First-principles data

r²SCAN gives Fe substituting for V in CsV2S2O in P4/mmm (1 in 8) a substitution energy E_sub of 2.00 eV.

PBEsol predicts that Fe at the Ru position in MgRuAs in P4/nmm, #129 (substitution level 1/8) has a substitution energy E_sub of 0.30 eV.

r²SCAN gives F at the S position (next to 2 Hf and 1 Sb) in a sheet of HfSbS4 (substitution level 1/24) a substitution energy E_sub of -3.19 eV.

PBEsol gives P substituting for As in La4BiAs2 in P21/m (1 in 8) a substitution energy E_sub of -0.17 eV.

GAM predicts that Ta at the Hf position (14-fold site) in Hf6CoP2 in P31m, #157 (substitution level 1/18) has a substitution energy E_sub of 0.02 eV.

r²SCAN gives As substituting for Bi in Mg3Rh3Bi in R-3m (1 in 4) a substitution energy E_sub of -0.78 eV.

PBEsol gives Mn at the Cu position in LaCuO3 in R-3c, #167 (substitution level 1/8) (remark: doubtful) a substitution energy E_sub of -3.94 eV.

r²SCAN gives Cd at the In position in zinc-blende InSb in F-43m, #216 (substitution level 1/16) a substitution energy E_sub of 0.49 eV.

r²SCAN gives Cr substituting for Si in BaSiO3 in P212121 (1 in 8) a substitution energy E_sub of 3.21 eV.

optB88-vdW gives Cu at the Pt position in PtZn3 in Pm-3m, #221 (substitution level 1/8) (remark: doubtful: it includes the strain energy of another functional's geometry) a substitution energy E_sub of 1.30 eV.

r²SCAN predicts that Al substituting for Cd (site 2 of 2) in Cd3HgTe4 in I-42m (1 in 15) (remark: doubtful) has a substitution energy E_sub of 0.70 eV.

PBEsol predicts that Pb at the In position in AuIn in P6_3/mmc, #194 (substitution level 1/16) (remark: doubtful) has a substitution energy E_sub of 0.36 eV.

r2SCAN+rVV10 predicts that Ge at the Si position in Cu2HgSiS2Se2 in Fmm2, #42 (substitution level 1/4) has a substitution energy E_sub of 0.72 eV.

HSE06 gives S at the As position (site 1 of 4) in CdAl4As4Se in R3m, #160 (substitution level 1/16) a substitution energy E_sub of 0.59 eV.

PBEsol predicts that Sn substituting for Sb in chalcopyrite ZnGeSb2 in I-42d (1 in 16) has a substitution energy E_sub of 0.33 eV.

r2SCAN+SOC predicts that As at the Ge position (site 3 of 3) in Si6Ge5Sn in P-4m2, #115 (substitution level 1/20) (remark: doubtful: it includes the strain energy of another functional's geometry) has a substitution energy E_sub of 0.40 eV.